Simulation summary

trigonal Hg₂SeTe in P3m1, trigonal
functional: DFT (LDA)
formation energy: -0.14 eV/atom

BaCa2As2 in P-3m1
functional: DFT-PBEsol
formation energy: -1.18 eV/atom